{"compound": "clean (110) surface of molybdenum", "system": "surface Mo atom (bonded to 10 Mo, and to Co of the adsorbate; 0.1 Å above the adsorbate-free surface's top heavy atom) beside intact adsorbed CoCp2, coverage 0.89 per nm²", "method": "r2SCAN ΔSCF on r2SCAN+rVV10 geometries", "remark": "its lab check passed, but had no case like this; partly dissociated, with a bond stretched by over 18%", "Mo 3d5/2 BE (vs. EF, one-point calibration to experiment) [eV]": 227.85, "EB(Mo 3d5/2) − EB(substrate Mo 3d5/2) [eV]": -0.04, "initial-state part of BE(Mo 3d5/2) − BE(substrate Mo 3d5/2) [eV]": 0.01, "final-state (screening) contribution to the Mo 3d5/2 binding energy shift from the substrate line [eV]": -0.05}